Computed values

compound & symmetry & theory & ρ [g/cm³] & cohesive energy [eV per atom] & density of states at the Fermi level [per eV per atom] \\
\hline
Fe$_2$PtGa intermetallic & P4/mmm, no. 123 & DFT (r2SCAN) & 11.65 & 4.78 & 0.55 \\